DFT results

Bi3Cl4O4Y (010) surface [Pmm2] | r2SCAN+rVV10 | χ (same functional as the slab calculation): 2.94 eV | ionisation energy IE at the slab's level of DFT: 6.14 eV
AgGaP2S6 (001) surface [C2] | r2SCAN+rVV10 | χ (same functional as the slab calculation): 4.68 eV | ionisation energy IE at the slab's level of DFT: 5.89 eV